Simulation summary

Within PBEsol, Cu3AlS4 (space group I-42m) (+2.25% uniaxial strain along [001]) is found to have a volume of 17.6 Å³ per atom.